Computed values

1. Au₂RbSbSe₄ (space group I222), pressure: 1.5 GPa: HSE volume per atom 30.4 Å3/atom
2. ordered Si₀.₅Ge₀.₅ (space group P-3m1), biaxially strained by -0.75% in the (0001) plane: WC volume per atom 21.1 Å3/atom
3. MgZr₄Sc (space group Cmmm): PET-MAD-S 1.6 (machine-learned potential) volume per atom 23.5 Å3/atom
4. ordered W₀.₅Mo₀.₅O₃ (space group R3m): HSE volume per atom 14.0 Å3/atom